According to HSE06, orthorhombic strontium zinc oxide in Pnma, No. 62 (at 4 GPa) has a frequency of the lowest Γ-point optical mode (negative values denote imaginary frequencies) of 42.08 1/cm.
At the PBE0+SOC level, rhombohedral GaBiF6 in R-3, No. 148 (+1% biaxial strain in the (11-20) plane, other dimensions held) shows a computed min. direct gap of 6.735 eV.